PbGeSi4N8 (I-4); r2SCANh; theoretical Eg^dir: 3.402 eV
Zn2SiO4 (I-42d, no. 122), pressurized to 2.5 GPa; HSE06; theoretical Eg^dir: 4.817 eV [lab value: Zn2SiO4 (willemite, R-3) at ambient pressure: band gap 5.4 eV]
AlGa3Si4O14 (P1); HSE06; theoretical Eg^dir: 6.139 eV
C2H12B2N2 (P21/c, no. 14); LDA; theoretical Eg^dir: 6.513 eV
V2CaO6 (C2/m, no. 12), +2.4% biaxial strain in (001), no Poisson relaxation; DD-r2SCANH; theoretical Eg^dir: 5.548 eV
C7H6P2 (P21, no. 4); evGW0@PBEsol; theoretical Eg^dir: 4.466 eV
Al2RuTi (F-43m, no. 216), biaxially strained by +1.5% in the (111) plane; QSGW; theoretical Eg^dir: 0.758 eV
PbK2F2I4 (I4/mmm, no. 139); HSE06; theoretical Eg^dir: 1.257 eV; directionally averaged hole effective mass (harmonic mean): 0.811 m_e